r²SCAN with HSE06 band edges predicts that V on Mg's site in CuMg2AlSe4 [I-42m] (remark: further charges may be stable) has a zero-phonon line (ZPL) for hole capture at q = 0 of 1.41 eV, a relaxation energy for hole capture in charge state 0 of 0.35 eV, a ⟨ħω⟩ (h⁺ capture, initial q = 0) of 24 meV, a HR factor S, lower limit (h⁺ capture, charge state 0) of 14.5, a crossing-point barrier for nonradiative multiphonon hole capture by the center in charge state 0 of 0.79 eV and a PL peak position for radiative hole capture by the 0 charge state of 1.06 eV.